a free-standing (-111) film of 5 cation layers cut from monoclinic (P21/c) HfO2 (with 1 × (O added as a peroxide) on each face per 44 Å² cell) was studied in r²SCAN+rVV10 (remark: not checked against measurements), where its in-plane surface stress τ in the direction of the 6.69 Å cell vector (positive in tension) equals 2.33 N/m, its surface stress σs perpendicular to the 6.69 Å cell vector (negative if compressive) equals 0.65 N/m and its magnitude of the surface shear stress along the 6.69 Å cell edge equals 0.93 N/m.